DFT results

PtSi4P4 (P1); DFT (PBEsol); Hill-averaged shear modulus G_H 53.11 GPa; modulus of elasticity (Hill average) 135.3 GPa; Poisson's ratio ν_H in the Hill approximation 0.274
fluorite-type Al2Pt, lithium incorporated on the aluminum sublattice, site fraction 1/16; DFT-LDA (remark: doubtful: it includes the strain energy of another functional's geometry); substitutional energy 0.88 eV
CdHg4Te5 (Imm2), (100) surface, 9.2 Å film; DFT (PBEsol) (remark: doubtful: the cells may differ in a second way, such as a distortion that only some of them made, so their differences needn't come from the stated change); electron affinity χ 4.20 eV
Zn3Ba4F14 (P-62m, No. 189); SevenNet-0+D3(BJ) (machine-learned potential); Hill-averaged shear modulus G_H 23.48 GPa; modulus of elasticity (Hill average) 62.65 GPa; elastic stiffness coefficient c11 93.36 GPa; elastic stiffness coefficient c12 46.05 GPa; elastic stiffness coefficient c13 49.03 GPa; elastic stiffness coefficient c33 91.47 GPa
ZrCoSi (Pnma), (100) surface, 6.4 Å film; r2SCAN meta-GGA; mean distance to the closest neighbouring atom 2.350 angstrom; z_max − z_min of the slab's atomic positions 5.808 angstrom; smallest interatomic separation 2.201 angstrom
Ru6NbTa2Ti3 (P-3m1, No. 164), neutral tantalum antisite on the ruthenium site (next to 4 Ta and 4 Ti), supercell size: 36 atoms, reference: pure elements; r2SCAN meta-GGA; energy of formation 0.38 eV
K2HOCl(010) slab (P2_1/m, No. 11), t_film = 8.3 Å; WC; electron affinity χ 0.64 eV
C15 Cr2Ti, copper incorporated on the chromium sublattice, site fraction 1/16; r2SCAN meta-GGA; substitutional energy 0.72 eV